{"compound": "LiTaO3", "space_group": "C2/c", "method": "PBE", "remark": "doubtful", "hole effective mass mh* harmonically averaged over directions [m_e]": 1.991}